{"formula": "ScNi4Ag", "sg": "F-43m", "xc": "DFT (PBEsol)", "remark": "doubtful", "density of states within about 0.2 eV of the Fermi energy [states/eV per atom]": 1.067}
{"formula": "GdInAl3", "sg": "I4mm", "xc": "r2SCAN meta-GGA", "remark": "not the ground state", "density of states within about 0.2 eV of the Fermi energy [states/eV per atom]": 0.501, "degree of spin polarisation around EF [%]": -10.18, "largest local spin magnetic moment μ_spin [μB]": 7.225}
{"formula": "Hf2Ti2O", "sg": "P4/mmm", "case": "+2% uniaxial strain along [110], other dimensions held", "xc": "PBEsol+U", "density of states within about 0.2 eV of the Fermi energy [states/eV per atom]": 0.721, "total energy per atom referenced to zero strain [meV/atom]": 4.910, "applied uniaxial stress (σ > 0 for tension) [GPa]": 4.925}
{"formula": "In2Al3N3P2", "sg": "R3m", "case": "on the lattice of Ga2Al3N3P2", "xc": "r2SCAN+SOC", "density of states within about 0.2 eV of the Fermi energy [states/eV per atom]": 0.091}
{"formula": "LaPd2Ga", "sg": "R-3m", "case": "on the lattice of LaNi2Ga", "xc": "r2SCAN-L", "density of states within about 0.2 eV of the Fermi energy [states/eV per atom]": 0.596, "mean carrier speed at the Fermi energy [10⁵ m/s]": 4.932}
{"formula": "NbNi2Si2", "sg": "I4/mmm", "xc": "DFT (PBEsol)", "density of states within about 0.2 eV of the Fermi energy [states/eV per atom]": 0.592, "G_VRH [GPa]": 87.83, "Young's modulus E in the Hill approximation [GPa]": 231.1, "elastic stiffness constant C11 [GPa]": 285.6, "elastic stiffness constant C12 [GPa]": 164.3, "elastic stiffness constant C13 [GPa]": 163.2}
{"formula": "LaNiAl4Ge2", "sg": "R-3m", "case": "+2% biaxial strain in the (0001) plane, other dimensions held", "xc": "r2SCAN meta-GGA", "density of states within about 0.2 eV of the Fermi energy [states/eV per atom]": 0.211, "total energy per atom referenced to zero strain [meV/atom]": 10.36, "average in-plane stress (tensile positive) [GPa]": 4.091}
{"formula": "MgLaGe2", "sg": "P4/mmm", "case": "on the lattice of MgLaSn2", "xc": "r2SCAN meta-GGA", "density of states within about 0.2 eV of the Fermi energy [states/eV per atom]": 0.528, "mean carrier speed at the Fermi energy [10⁵ m/s]": 7.111}
{"formula": "AuSn2", "sg": "R-3m", "xc": "SOGGA", "density of states within about 0.2 eV of the Fermi energy [states/eV per atom]": 0.495, "mean carrier speed at the Fermi energy [10⁵ m/s]": 9.588}
{"formula": "Mo2AuC", "sg": "P6_3/mmc", "xc": "DFT (PBEsol)", "density of states within about 0.2 eV of the Fermi energy [states/eV per atom]": 0.623, "G_VRH [GPa]": 88.93, "Young's modulus E in the Hill approximation [GPa]": 237.2, "elastic stiffness constant C11 [GPa]": 363.3, "elastic stiffness constant C12 [GPa]": 166.2, "elastic stiffness constant C13 [GPa]": 180.7}
{"formula": "MgScPdIn", "sg": "F-43m", "xc": "DFT (PBEsol)", "density of states within about 0.2 eV of the Fermi energy [states/eV per atom]": 0.518, "mean carrier speed at the Fermi energy [10⁵ m/s]": 5.870, "G_VRH [GPa]": 28.63, "Young's modulus E in the Hill approximation [GPa]": 77.44, "elastic stiffness constant C11 [GPa]": 101.6, "elastic stiffness constant C12 [GPa]": 80.19}
{"formula": "Ti2TaSb", "sg": "P4/mmm", "xc": "DFT (PBEsol)", "density of states within about 0.2 eV of the Fermi energy [states/eV per atom]": 0.703, "mean carrier speed at the Fermi energy [10⁵ m/s]": 3.466, "G_VRH [GPa]": 80.59, "Young's modulus E in the Hill approximation [GPa]": 204.8, "elastic stiffness constant C11 [GPa]": 227.8, "elastic stiffness constant C12 [GPa]": 120.4}
{"formula": "CaNiZn", "sg": "Imma", "xc": "DFT (PBEsol)", "density of states within about 0.2 eV of the Fermi energy [states/eV per atom]": 0.631, "G_VRH [GPa]": 31.04, "Young's modulus E in the Hill approximation [GPa]": 82.12, "direction-averaged ωp [eV]": 4.546, "ρ0λ averaged over transport directions [10⁻¹⁶ Ω m²]": 11.43, "Poisson's ratio from the Hill-averaged bulk and shear moduli": 0.323}
{"formula": "Tl4Bi", "sg": "P-3m1", "xc": "DFT (PBEsol)", "density of states within about 0.2 eV of the Fermi energy [states/eV per atom]": 0.460}
{"formula": "ScZrRuIr", "sg": "F-43m", "xc": "WC", "density of states within about 0.2 eV of the Fermi energy [states/eV per atom]": 0.272}
{"formula": "TaCo2P2", "sg": "P-3m1", "xc": "DFT (PBEsol)", "density of states within about 0.2 eV of the Fermi energy [states/eV per atom]": 0.531, "G_VRH [GPa]": 100.7, "Young's modulus E in the Hill approximation [GPa]": 263.7, "elastic stiffness constant C11 [GPa]": 349.9, "elastic stiffness constant C12 [GPa]": 168.9, "elastic stiffness constant C13 [GPa]": 170.8}